1. Sr2Au2ZnSi5 in Amm2, uniaxial strain ε = -0.5% along [100]: MACE-MPA-0 (machine-learned potential) strain energy Es 0.087 meV per atom, longitudinal stress in uniaxial tension (+) or compression (−) -0.274 GPa
2. MnAl in Pm-3m, ε_biax = -1.6% in the (110) plane: DFT-PBEsol (remark: doubtful) strain energy Es 6.457 meV per atom